Calculated properties

TiSi2C3 (P3m1), -3% uniaxial strain along [0001]; PET-OMat-S (machine-learned potential); mean atomic volume 11.2 A^3/atom
ordered Ge0.5Si2.5C (Pmm2, no. 25), uniaxial [100] strain of +2.4%; PBEsol; DOS within ~0.2 eV of EF 0.120 states/eV per atom; E(ε) − E(0) 2.235 meV per atom; tension-positive uniaxial stress 2.683 GPa
Ca3Cl3P (Cmmm, no. 65); r²SCAN; crystallographic density Dx 2.333 g cm⁻³; nearest-neighbor distance averaged over all atoms 2.840 angstrom; unit-cell parameter a 8.034 angstrom; b 8.035 angstrom; unit-cell edge length c 5.681 angstrom; average distance from the Ca site to its 4 nearest neighbors 2.841 angstrom
silver aluminum telluride (P4_2/m, no. 84); r²SCAN; formation energy -0.36 eV/atom
Ni5PdCu2 (I4/mmm); EAM (force field); elastic stiffness c44 98.61 GPa; Poisson's ratio (Hill) 0.306; longitudinal acoustic velocity (polycrystalline average) 5.083 km s⁻¹; transverse sound velocity vt of the polycrystalline aggregate 2.686 km s⁻¹; Debye temperature from elastic constants 394.0 K
Sr4ZrPb3O12 (P-1); r²SCAN; unit-cell parameter a 5.850 angstrom; b 5.957 angstrom; unit-cell edge length c 8.318 angstrom; crystallographic density Dx 7.191 g cm⁻³; nearest-neighbor distance averaged over all atoms 2.208 angstrom; shortest Sr nearest-neighbour distance 2.489 angstrom
MoN3W2 (Cm, no. 8); PBEsol; DOS within ~0.2 eV of EF 0.507 states/eV per atom; arithmetic mean of the Voigt and Reuss shear moduli 179.6 GPa; polycrystalline Young's modulus (Hill) 467.5 GPa; orientationally averaged unscreened plasma frequency 7.104 eV; ρ0λ averaged over transport directions 6.250 10⁻¹⁶ Ω m²; Poisson's ratio (Hill) 0.301
Cd2HgSe3 (P3m1, no. 156); r²SCAN (remark: doubtful: two programs disagree under PBEsol); c-axis lattice thermal conductivity at room temperature 1.286 W/(m K)